First-principles data

[PBE] Li2PdIn (F-43m, no. 216): cell parameter a = 6.408 angstrom, calculated density = 5.935 g/cm^3, mean NN distance = 2.775 angstrom, shortest center-to-vertex distance in the Pd coordination polyhedron = 2.775 angstrom, distance from palladium to the furthest atom in its first coordination sphere = 2.775 angstrom
[r2SCAN] ordered NbAs0.5P0.5 (Cc, no. 9), (001) biaxial strain, ε = +0.8%: cell parameter a = 9.686 angstrom, cell parameter along the b axis = 9.686 angstrom, unit-cell edge length c = 6.238 angstrom, calculated density = 7.183 g/cm^3, mean NN distance = 2.565 angstrom, shortest center-to-vertex distance in the Nb coordination polyhedron = 2.545 angstrom
[PBE+D3(BJ)] HfVS4 (P-6m2, no. 187): cell parameter a = 3.341 angstrom, unit-cell edge length c = 11.75 angstrom, calculated density = 5.229 g/cm^3, mean NN distance = 2.456 angstrom, shortest center-to-vertex distance in the V coordination polyhedron = 2.402 angstrom, distance from vanadium to the furthest atom in its first coordination sphere = 2.402 angstrom
[PBE] InGa4P3As2 (R3m), +2% uniaxial strain along [0001]: cell parameter a = 4.004 angstrom, unit-cell edge length c = 50.50 angstrom, calculated density = 4.523 g/cm^3, mean NN distance = 2.455 angstrom, shortest center-to-vertex distance in the P coordination polyhedron = 2.415 angstrom, distance from phosphorus to the furthest atom in its first coordination sphere = 2.602 angstrom